DFT results

At the DFT (r2SCAN) level, MoO$_2$F$_2$ (0001) (R32) shows an IP of 9.6 eV.